When Sb-121 Mossbauer data on Hf2ZrPd4Sb4 (space group Pm, no. 6) is calculated with r2SCAN, the mean isomer shift δ with respect to InSb is 1.84 mm/s. We ran r²SCAN+rVV10 on Sb-121 Mossbauer data on Sb5O7F (space group C2/m, no. 12) and found that its mean isomer shift δ with respect to InSb is -4.18 mm/s. We ran r²SCAN+rVV10 on Sb-121 Mossbauer data on La3Mg2Sb6 (space group C2/m, no. 12) and found that its mean isomer shift δ with respect to InSb is 0.17 mm/s. We ran r2SCAN on Sb-121 Mossbauer data on La2Pt4ZnSb3 (space group P-4m2, no. 115) and found that its mean isomer shift δ with respect to InSb is 2.12 mm/s. We ran r2SCAN on Sb-121 Mossbauer data on Ca3SbO6 (space group R-3, no. 148) and found that its mean isomer shift δ with respect to InSb is 8.32 mm/s. When Sb-121 Mossbauer data on Ba2Pd4InSb3 (space group P-4m2, no. 115) is calculated with r2SCAN, the mean isomer shift δ with respect to InSb is 0.80 mm/s. When Sb-121 Mossbauer data on La8SnSb5 (space group I-4, no. 82) is calculated with r²SCAN+rVV10, the mean isomer shift δ with respect to InSb is 1.26 mm/s. We ran r2SCAN on Sb-121 Mossbauer data on InSb3(PO4)6 (space group Pc, no. 7) and found that its mean isomer shift δ with respect to InSb is 10.02 mm/s. When Sb-121 Mossbauer data on La6Bi2Sb3Se (space group C2/m, no. 12) is calculated with r²SCAN+rVV10, the mean isomer shift δ with respect to InSb is 1.11 mm/s. When Sb-121 Mossbauer data on Sr3Pd2Sb4 (space group C2/m, no. 12) is calculated with r²SCAN+rVV10, the mean isomer shift δ with respect to InSb is 0.54 mm/s. When Sb-121 Mossbauer data on Ba2Ag4GeSb3 (space group P-4m2, no. 115) is calculated with r²SCAN+rVV10, the mean isomer shift δ with respect to InSb is 0.57 mm/s. When the 121Sb Mössbauer spectrum of BiSb2 (space group P-3m1) is calculated with r²SCAN+rVV10, the mean isomer shift δ with respect to InSb is -2.62 mm/s. We ran r2SCAN on Sb-121 Mossbauer data on Cs2Sb3O(PO4)3 (space group P-1, no. 2) and found that its mean isomer shift δ with respect to InSb is -5.09 mm/s. We ran r²SCAN+rVV10 on Sb-121 Mossbauer data on Ba2Au3ZnSb4 (space group P-4m2, no. 115) and found that its mean isomer shift δ with respect to InSb is -0.51 mm/s. When Sb-121 Mossbauer data on Fr3Sb5O9 (space group P31m, no. 157) is calculated with r²SCAN+rVV10, the mean isomer shift δ with respect to InSb is -1.33 mm/s. When the 121Sb Mössbauer spectrum of Ba3Sr3Sb2N2 (space group P63/mmc) is calculated with r²SCAN+rVV10, the mean isomer shift δ with respect to InSb is 1.39 mm/s. We ran r²SCAN+rVV10 on the 121Sb Mössbauer spectrum of AlSb2Te2BrCl4 (space group C2/c) and found that its mean isomer shift δ with respect to InSb is -6.16 mm/s. When Sb-121 Mossbauer data on Ca2RhPd3Sb4 (space group P-4m2, no. 115) is calculated with r2SCAN, the mean isomer shift δ with respect to InSb is 0.45 mm/s. We ran r2SCAN on the 121Sb Mössbauer spectrum of Pt12ZnSb3 (space group P4/mmm) and found that its mean isomer shift δ with respect to InSb is 0.69 mm/s. We ran r2SCAN on Sb-121 Mossbauer data on V2AlSb3 (space group P-4m2, no. 115) and found that its mean isomer shift δ with respect to InSb is 0.71 mm/s. When Sb-121 Mossbauer data on CuScSb2S5 (space group Cmc21, no. 36) is calculated with r²SCAN+rVV10, the mean isomer shift δ with respect to InSb is -5.69 mm/s. We ran r²SCAN+rVV10 on the 121Sb Mössbauer spectrum of RbBa4Sb3O (space group I4/mcm) and found that its mean isomer shift δ with respect to InSb is 0.80 mm/s. When Sb-121 Mossbauer data on germanium antimonide (space group C2/m, no. 12) is calculated with r²SCAN+rVV10, the mean isomer shift δ with respect to InSb is -1.99 mm/s. When Sb-121 Mossbauer data on Ba3Al2Sb4 (space group C2/m, no. 12) is calculated with r²SCAN+rVV10, the mean isomer shift δ with respect to InSb is 0.65 mm/s. We ran r²SCAN+rVV10 on Sb-121 Mossbauer data on La4Sb3Te (space group I4/mmm, no. 139) and found that its mean isomer shift δ with respect to InSb is 1.11 mm/s. When Sb-121 Mossbauer data on ZrNbGe2Sb2 (space group P4mm, no. 99) is calculated with r2SCAN, the mean isomer shift δ with respect to InSb is 0.53 mm/s. When Sb-121 Mossbauer data on Am3SbO7 (space group P-1, no. 2) is calculated with r2SCAN, the mean isomer shift δ with respect to InSb is 7.25 mm/s. We ran r²SCAN+rVV10 on Sb-121 Mossbauer data on Ba8Sb5Te (space group I-4, no. 82) and found that its mean isomer shift δ with respect to InSb is 0.93 mm/s. When Sb-121 Mossbauer data on Ba2CePaSb4 (space group P2/m, no. 10) is calculated with r²SCAN+rVV10, the mean isomer shift δ with respect to InSb is 0.87 mm/s. We ran r²SCAN+rVV10 on the 121Sb Mössbauer spectrum of Sn4Sb3Se (space group Cmmm) and found that its mean isomer shift δ with respect to InSb is -0.98 mm/s. We ran r2SCAN on Sb-121 Mossbauer data on Hf5Sb9 (space group P4/n, no. 85) and found that its mean isomer shift δ with respect to InSb is 0.19 mm/s. We ran r²SCAN+rVV10 on Sb-121 Mossbauer data on Rb2SbCl3F2 (space group P-1, no. 2) and found that its mean isomer shift δ with respect to InSb is -7.71 mm/s.